Calculated properties

## Cu(111) (bare) versus SiOCH, represented by methylated amorphous SiO2 with 2.8 Si–CH3 and 1.4 OH per nm², initial uptake of bis(ethylcyclopentadienyl)ruthenium after the inhibitor aniline (100 Pa; a full layer wherever it stays), p_precursor = 10 Pa
transition-state theory on optB88-vdW//r²SCAN+rVV10 (no better than guessing on published processes) results
remark: r2SCAN+rVV10 missed its lab check on sticking probabilities; first steps on ideal surfaces, not a film's selectivity; one patch of a glass that a learned potential made; the limits are for a further step that takes 1 s or no time; the slab may have a lower form; this approach missed its lab check on selectivity; uptake on Cu(111) is rough; uptake on SiOCH is rough
lower limit of log10 of the uptake rate on Cu(111) over that on SiOCH (150 °C): 9.4
lower limit of log10 of the uptake rate on Cu(111) over that on SiOCH (250 °C): 9.8
lower limit of log10 of the uptake rate on Cu(111) over that on SiOCH (350 °C): 7.6
upper limit of log10 of the uptake rate on Cu(111) over that on SiOCH (150 °C): 18.1
upper limit of log10 of the uptake rate on Cu(111) over that on SiOCH (250 °C): 13.2
upper limit of log10 of the uptake rate on Cu(111) over that on SiOCH (350 °C): 10.4